Simulation summary

With r2SCAN, we obtain for Ta2V3B4 (Immm) an E_f of -0.78 eV per atom.